Calculations on V2InC (P63/mmc, No. 194) with DFT-r2SCAN yield a density of 7.17 g/cm³, a cohesive energy of 5.28 eV/atom and a states at Fermi level of 0.60 per eV per atom. Calculations on Y2PS (R-3m, No. 166) with DFT-r2SCAN yield a volume of 22.1 Å³/atom. With DFT-r2SCAN, we obtain for the (001) surface of YO(OH) (P21/m) an ionization potential of 4.89 eV. With DFT-r2SCAN, we obtain for Sr2ScRuO6 (C2/m, No. 12) a magnetic moment of 0.00 μB/atom. Calculations on the (100) surface of LaEr2Si4 (Immm) with DFT-r2SCAN yield a surface energy of 1.08 J/m2. Calculations on Er2Ti2O7 (Fd-3m) with DFT-HSE06 (remark: 4f levels left out) yield a calculated band gap of 4.48 eV. Calculations on AgMgGaSe3 (Cm, No. 8) with Boltzmann equation in r2SCAN yield a share of the lattice thermal conductivity that is tunnelling between modes at 300 K by the Boltzmann equation in r2SCAN of 5.41 %, a ratio of the best direction's lattice thermal conductivity to the worst's at 300 K by the Boltzmann equation in r2SCAN of 1.55, a lattice thermal conductivity in its worst direction at 300 K by the Boltzmann equation in r2SCAN of 1.47 W/(m K), a mean width of the phonons, as a share of their frequency, at 300 K by the Boltzmann equation in r2SCAN of 3.32 % and a mean lattice thermal conductivity in r2SCAN at 300 K of 1.8 W/(m K). With r2SCAN+rVV10, we obtain for PdPt4Sb2 (I4/mcm, No. 140) a magnetic moment of 0.00 μB/atom. Calculations on K2NaTlO3 (P21/c, No. 14) (gap: HSE06, wavelength: 250, thickness: 500) with an independent-particle absorption spectrum (r2SCAN, shifted to HSE06's gap) yield a calculated height of the onset of absorption above the band gap of 0.03 eV, a refractive index at 250 nm of 1.46 and a birefringence at 250 nm of 0.286. With Boltzmann equation in the hybrid HSE06+D3, we obtain for K4BeP2 (R-3m) (temperature: 300) a mean lattice thermal conductivity at 300 K by the Boltzmann equation in HSE06 of 2.07 W/(m K), a lattice thermal conductivity in its worst direction at 300 K by the Boltzmann equation in HSE06 of 1.85 W/(m K), a ratio of the best direction's lattice thermal conductivity to the worst's at 300 K by the Boltzmann equation in HSE06 of 1.18, a mean width of the phonons, as a share of their frequency, at 300 K by the Boltzmann equation in HSE06 of 3.59 % and a share of the lattice thermal conductivity that is tunnelling between modes at 300 K by the Boltzmann equation in HSE06 of 7.86 %. Calculations on Rb2HfO3 (Pnma, No. 62) with DFT-r2SCAN yield a formation energy of -2.70 eV/atom. Calculations on Ga2GeSe (I-42d, No. 122) with Boltzmann equation in r2SCAN yield a share of the lattice thermal conductivity that is tunnelling between modes at 300 K by the Boltzmann equation in r2SCAN of 1.89 %, a ratio of the best direction's lattice thermal conductivity to the worst's at 300 K by the Boltzmann equation in r2SCAN of 1.03, a lattice thermal conductivity in its worst direction at 300 K by the Boltzmann equation in r2SCAN of 9.62 W/(m K), a mean width of the phonons, as a share of their frequency, in r2SCAN at 300 K of 1.2 % and a mean lattice thermal conductivity in r2SCAN at 300 K of 9.82 W/(m K).